DFT results

Q: What does r2SCAN meta-GGA give for the (11-20) facet of CsClF₆ [R-3m] (5.7 Å slab)?
A: The mean distance to the closest neighbouring atom is 1.946 Å, the distance between the top and bottom atomic planes of the slab is 5.631 Å and the shortest interatomic distance d_min is 1.739 Å.

Q: What does HSE06 hybrid DFT give for AlSbO₄ [C2/m]?
A: The volume per atom is 11.7 Å³ per atom.

Task: estimate the TASK result for the (11-20) facet of IrKSe₂ [R-3m] (11.6 Å slab).
Answer: calculated Eg 0.79 eV

Q: What does rVV10 give for a freestanding sheet of WSSe [Pm] (2L)?
A: The energy of cleavage is 0.48 J/m^2.

Task: estimate the HSE06 hybrid DFT result for the (110) facet of Ti₂Te [I4/mmm] (12.3 Å slab).
Answer: density of electronic states g(E) within roughly 0.2 eV on either side of the Fermi level 0.551 states/eV per atom

Task: estimate the r2SCAN meta-GGA result for the (110) facet of Ni₄CoFe [Pmm2] (4.0 Å slab).
Answer: surface energy per unit area 2.18 J/m^2

Task: estimate the HISS result for Hf2VS6 [R-3] (remark: doubtful: the run may have ended in a false, metastable or unconverged electronic or spin state).
Answer: highest spin moment of any atom 1.696 μ_B

Q: What does r2SCAN meta-GGA give for the (110) facet of Pd₃Te₂ [Cmcm] (11.1 Å slab)?
A: The calculated Eg is 0.00 eV.

Task: estimate the DFT (PBEsol) result for the (10-10) facet of Au₃Mg₄As [R-3m] (6.7 Å slab) (remark: doubtful).
Answer: density of electronic states g(E) within roughly 0.2 eV on either side of the Fermi level 0.275 states/eV per atom

Task: estimate the DFT (PBEsol) result for a neutral Sc monovacancy (V_Sc) (3-fold site) in Sc₃C₂ [P-3m1] (C-rich limit, 35-atom supercell).
Answer: defect formation enthalpy ΔHf 4.19 eV

Task: estimate the HSE06 hybrid DFT result for InPd₂Pu₂ [P4/mbm] (remark: not the ground state).
Answer: density of electronic states g(E) within roughly 0.2 eV on either side of the Fermi level 0.498 states/eV per atom, spin polarisation in the vicinity of the Fermi level -1.18 % and highest spin moment of any atom 4.798 μ_B

Q: What does r2SCAN meta-GGA give for Zr substituting for Y (17-fold site) in Y3Ag3Ga8 [C2/m] (1 in 6)?
A: The lattice parameter a is 13.60 Å, the b-axis lattice constant is 9.485 Å, the c-axis lattice parameter is 4.233 Å, the mean distance between the dopant and its 17 nearest neighbours is 3.219 Å and the relative change in volume per atom is -1.282 %.

Q: What does rVV10 give for a Ta-for-Hf substitution (Ta_Hf) (13-fold site) in Hf₃Te₂ [I4/mmm] (1 out of 15)?
A: The substitution energy is 0.81 eV.

Q: What does DFT (PBEsol) give for a slab cut parallel to the (100) plane of CuLi₅O₄ (thickness ≈ 10 Å, indices referred to the ordered cell, Na substituted for the outermost Li)?
A: The mean distance to the closest neighbouring atom is 1.905 Å, the thickness between the outermost atoms is 9.428 Å and the minimum distance d_min from a substitution site to any atom in the rest of the slab is 2.123 Å.

Q: What does HSE06 hybrid DFT give for a neutral Si-on-Ge antisite defect (Si_Ge) (site 8 of 8) in Ge₂Si [Pmm2] (Si-rich limit, 48-atom supercell) (remark: doubtful: it includes the strain energy of another functional's geometry)?
A: The defect formation enthalpy ΔHf is 0.03 eV.

Task: estimate the optPBE-vdW result for the (100) surface of CeNi2As2 [P4/nmm] (6.3 Å film) (remark: doubtful: it includes the strain energy of another functional's geometry).
Answer: surface energy per unit area 1.09 J/m^2